First-principles data

## orthorhombic perovskite LuCoO₃
r²SCAN+U shifted to the HSE06 gap results
energy at which direct absorption first reaches 1 per micrometre: 3.36 eV
calculated blueshift of the absorption onset from the bandgap: 0.14 eV
energy at which direct absorption first reaches 10 per micrometre: 3.57 eV
α_direct at λ = 589 nm: 0.00 per μm
η_max of an ideal 0.5 μm thick solar cell (direct transitions only): 1.9 %

## La1 P2 Pd2 Sr1 (P6₃/mmc)
r2SCAN results
E_form: -1.3 eV atom⁻¹

## Sr2AlSn3 (Cm)
r2SCAN results
product of resistivity and electron mean free path along the least favourable axis: 35.9 ×10⁻¹⁶ Ω m²

## Al3 Nb3 Ni1 Si2 (P-62m)
r2SCAN results
Si 3p orbital occupancy per atom: 2.8
band center ε_3p − EF of occupied Si states: -4.25 eV

## B2 Ba1 Mg1 O5 (C2)
r2SCAN results
mean atoms-in-molecules (AIM) charge on Ba: 1.66 e
mean atoms-in-molecules (AIM) charge on Mg: 1.76 e
mean atoms-in-molecules (AIM) charge on B: 2.41 e
mean atoms-in-molecules (AIM) charge on O: -1.65 e

## Cu1 Fe1 Se4 (P2₁/c)
r2SCAN results
density of electronic states at εF: 0.48 per eV per atom

## Hf1 Ru1 Si1 (P-62m)
r2SCAN results
imaginary part of the interband dielectric function at 3 eV: 19
imaginary part of the interband dielectric function at 5 eV: 9.4

## Co1 Fe1 Sn4 (I422)
r2SCAN results
⟨V_Bader⟩(Fe): 13.6 Å³
⟨V_Bader⟩(Co): 14.2 Å³
⟨V_Bader⟩(Sn): 21.6 Å³

## Na2 Rb1 Se4 Ta1 (I-42m)
r²SCAN+rVV10 shifted to the HSE06 gap results
refractive index perpendicular to the c axis at 589 nm: 2.31
nc(589 nm): 2.28

## Ag1 Na2 Sb1 (Cmcm)
r²SCAN+rVV10 results
energy separation ΔE to the next valence band: 0.22 eV

## Mo1 Sn1 Ti2 (P4/mmm)
r2SCAN results
average volume per atom: 17 Å3/atom

## Ga2 Mn1 Ni1 Rh4 (P4/mmm)
r2SCAN results
⟨V_Bader⟩(Mn): 9.9 Å³
⟨V_Bader⟩(Ni): 10.4 Å³
⟨V_Bader⟩(Rh): 16.1 Å³
⟨V_Bader⟩(Ga): 11.0 Å³

## Al1 Sc5 (Cmmm)
r2SCAN results
calculated E_gap: 0.0 eV

## ordered Na₁.₅Li₀.₅NpS₃ (C2/m)
r2SCAN results
Np-projected spin moment magnitude from a calculation with spin-orbit coupling: 2.77 μ_B

## Ge1 Mn1 O6 Te1 (P-31c)
r²SCAN+U results
band gap pressure coefficient: -22.0 meV/GPa
calculated derivative of the band gap with respect to ln V: 2.81 eV
calculated logarithmic volume derivative of the minimum direct bandgap: 2.81 eV
fractional change in magnetic moment per fractional change in volume: 0.04
bulk modulus of elasticity: 127 GPa

## Bi1 Ni1 Y4 (P2₁/m)
r2SCAN results
average volume per atom: 28 Å3/atom

## In1 Pd1 Sn2 (P2₁/m)
r2SCAN results
imaginary part of the interband dielectric function at 0.5 eV: 103
imaginary part of the interband dielectric function at 0.75 eV: 72
imaginary part of the interband dielectric function at 1 eV: 55
imaginary part of the interband dielectric function at 1.25 eV: 45
imaginary part of the interband dielectric function at 1.5 eV: 37
imaginary part of the interband dielectric function at 2 eV: 26

## Cd(CH4N2S)2(SCN)2 (P-1)
r²SCAN+rVV10 results
stiffness matrix element C24: -3.9 GPa
stiffness matrix element C25: 2.1 GPa
stiffness matrix element C26: -6.8 GPa
stiffness matrix element C34: -3.0 GPa
stiffness matrix element C35: 3.2 GPa
stiffness matrix element C36: -10.1 GPa

## Ga9 Mg1 Y2 (P4/mmm)
r2SCAN results
unscreened intraband plasma energy: 6.41 eV
smallest principal Drude plasma energy ħω_p: 5.88 eV
ħω of the lowest plasmon: 14.06 eV
plasmonic FOM (−Re ε/Im ε) at 633 nm: 0.72
solar absorptivity of the opaque material: 23 %
T_vis of a 10 nm film: 11 %

## Cu2 S3 Si1 (Cmc2₁)
r2SCAN results
mean atoms-in-molecules (AIM) charge on Cu: 0.55 e
mean atoms-in-molecules (AIM) charge on Si: 2.57 e
mean atoms-in-molecules (AIM) charge on S: -1.22 e

## Mg1 O4 Pt1 Zn1 (Imma)
r2SCAN results
electric field gradient Vzz at Mg: 1.51 ×10²¹ V/m²
(Vxx − Vyy)/Vzz at the Mg site: 0.05
Mg NQCC (absolute value): 7.26 MHz
max. NQR freq. (Mg): 2.18 MHz
electric field gradient Vzz at Zn: -5.64 ×10²¹ V/m²
(Vxx − Vyy)/Vzz at the Zn site: 0.31

## Ba3 Ca2 Mg7 (R-3m)
r2SCAN results
unscreened intraband plasma energy: 2.65 eV
smallest principal Drude plasma energy ħω_p: 2.50 eV
ħω of the lowest plasmon: 8.79 eV
plasmonic FOM (−Re ε/Im ε) at 633 nm: 0.76
solar absorptivity of the opaque material: 32 %
T_vis of a 10 nm film: 41 %

## Ca2 Nb1 O6 Y1 (C2/m)
r2SCAN results
band gap pressure coefficient: 14.7 meV/GPa
calculated derivative of the band gap with respect to ln V: -2.25 eV
calculated logarithmic volume derivative of the minimum direct bandgap: -2.25 eV
bulk modulus of elasticity: 153 GPa

## Sc2O2Te (P63/mmc)
r2SCAN results
average volume per atom: 16 Å3/atom

## CsRb(IO3)2 (Pm)
r2SCAN results
average volume per atom: 20 Å3/atom

## F6 Fe1 In1 (R-3)
r²SCAN+U results
me* in the ab plane: 44 m_0

## Bi3 O14 Sr2 V3 (P-1)
r2SCAN results
electron mass 10° off the a-axis: 2.0 m_0
electron effective mass along an axis tilted 15 degrees from [111]: 7.1 m_0
electron effective mass along an axis tilted 26 degrees from [01−1]: 12 m_0

## Ba2 S3 Se1 Ti1 (Immm)
r²SCAN+rVV10 results
optical reflectivity R at 450 nm: 32 %
optical reflectivity R at 550 nm: 42 %
optical reflectivity R at 633 nm: 41 %
optical reflectivity R at 650 nm: 39 %

## C₁₄H₁₂O₈SZn (P2/c)
r²SCAN+rVV10 results
hole effective mass along the b axis: 2.1 m_0

## ThMn12-type YFe12 (I4/mmm)
r2SCAN results
stiffness matrix element C11: 236 GPa
stiffness matrix element C12: 80.9 GPa
stiffness matrix element C13: 98.3 GPa
stiffness matrix element C33: 234 GPa
stiffness matrix element C44: 69.7 GPa
stiffness matrix element C66: 57.6 GPa

## Hf1 Rh8 Sb2 (Immm)
r2SCAN results
density of electronic states at εF: 0.68 per eV per atom

## Ce1 Cl2 Cs2 S2 (I4/mmm)
r²SCAN+rVV10 results
ΔE_hull: 79 meV per atom
cohesive energy Ec: 4.24 eV atom⁻¹
ρ: 3.67 g cm⁻³